Simulation summary

Task: estimate the r2SCAN meta-GGA result for tetragonal TiRh5Zn2 (space group I4/mmm, tetragonal).
Answer: elastic stiffness constant C11 337 GPa, elastic stiffness constant C12 145 GPa, elastic stiffness constant C13 184 GPa, elastic stiffness constant C33 274 GPa, elastic stiffness constant C44 140 GPa and elastic stiffness constant C66 127 GPa

Q: What does r2SCAN meta-GGA give for monoclinic ordered Sr1.5Ca0.5Pt (space group C2/m, monoclinic)?
A: The elastic stiffness constant C46 is -0.4 GPa.

Q: What does r2SCAN meta-GGA give for monoclinic Lu2MoO6 (space group C2/c, monoclinic)?
A: The elastic stiffness constant C44 is 51.4 GPa, the elastic stiffness constant C55 is 69.5 GPa, the elastic stiffness constant C66 is 36.3 GPa, the elastic stiffness constant C15 is 26.1 GPa, the elastic stiffness constant C25 is 1.2 GPa and the elastic stiffness constant C35 is 3.7 GPa.

Q: What does r2SCAN meta-GGA give for monoclinic La3Au2Ge2 (space group C2/m, monoclinic)?
A: The elastic stiffness constant C44 is 32.0 GPa, the elastic stiffness constant C55 is 26.6 GPa, the elastic stiffness constant C66 is 30.8 GPa, the elastic stiffness constant C15 is 2.5 GPa, the elastic stiffness constant C25 is 8.0 GPa and the elastic stiffness constant C35 is 19.7 GPa.